{"compound": "bare Si(100)-p(2×2) surface with asymmetric dimers", "system": "recoil ejection of Si from the surface, kick along the outward normal to the Si atom, which has 4 Si-Si bonds to the surface and lies 1.46 Å below the highest atom, 1.18 nm² cell at 0 K", "method": "r2SCAN", "mean length of its Si-Si bonds to the surface (before the kick) [Å]": 2.37}